{"compound": "gaseous Se(NH2)(NEt2)⁻", "system": "doublet, anion of: amido(diethylamido)selenium", "method": "ωB97X-D3(BJ)", "remark": "the ion is at best metastable", "shortest Se-N distance (center to ligand) [Å]": 2.064, "longest Se-N distance (center to ligand) [Å]": 2.099, "N-Se-N angle [degrees]": 149}